We ran r2SCAN+rVV10 on triclinic C5H4O3N2S2 (space group #2) and found that its net moment is 0.00 μB/atom. We ran PBEsol on tetragonal Bi (space group #140) and found that its net moment is 0.00 μB/atom. We ran r2SCAN+U on Sr2YCoO5 (space group P-1) and found that its net moment is 0.00 μB/atom. When In2Cr2O7 (space group Cc) is calculated with r2SCAN, the net moment is 0.36 μB/atom. When monoclinic Ga9O8 (space group #12) is calculated with r2SCAN, the net moment is 0.00 μB/atom. When tetragonal YNbO4 (space group I41/a) is calculated with r2SCAN, the net moment is 0.00 μB/atom. We ran r2SCAN on rhombohedral Mn4PbAs2 (space group #166) and found that its net moment is 0.00 μB/atom. When monoclinic Sr2Y2Se5 (space group #11) is calculated with r2SCAN, the net moment is 0.00 μB/atom. When tetragonal NiPo (space group #129) is calculated with r2SCAN+rVV10, the net moment is 0.00 μB/atom. We ran r2SCAN on tetragonal Zr2Co2NiCuIn2 (space group #115) and found that its net moment is 0.37 μB/atom. We ran r2SCAN on PbZn2O4 (space group Imma) and found that its net moment is 0.00 μB/atom. When orthorhombic MgSc2TaS6 (space group #44) is calculated with r2SCAN+rVV10, the net moment is 0.00 μB/atom.